DFT results

Re3O4 in R-3m, rhombohedral, at 9 GPa | GGA-PBE | DOS within ~0.4 eV of EF: 0.429 states/eV per atom